Q: What does G0W0 with the Wannier-Mott model (from r²SCAN) give for Si5As3H (C2/m)?
A: The energy of the lowest-lying direct excitonic state at the G₀W₀+BSE level is 1.80 eV.

Task: estimate the G0W0 with the Bethe-Salpeter equation (from r²SCAN) result for K4SeBr2 (R-3m).
Answer: energy of the lowest-lying direct excitonic state at the G₀W₀+BSE level 3.78 eV and calculated binding energy of the exciton associated with the optical gap 0.96 eV

Q: What does G0W0 with the Bethe-Salpeter equation (from r²SCAN) give for CaBa2B6O12 (R-3m)?
A: The energy of the lowest-lying direct excitonic state at the G₀W₀+BSE level is 7.21 eV and the calculated binding energy of the exciton associated with the optical gap is 0.98 eV.

Task: estimate the G0W0 with the Bethe-Salpeter equation (from r²SCAN) result for β-calcium tetraborate.
Answer: energy of the lowest-lying direct excitonic state at the G₀W₀+BSE level 9.74 eV and calculated binding energy of the exciton associated with the optical gap 1.29 eV